As measured, NiAl3 (Pnma) has a band gap of 0 eV (metallic, no gap). According to HSE, NiAl₃ (nickel trialuminide) (P1̄) has a calculated band gap of 0.00 eV.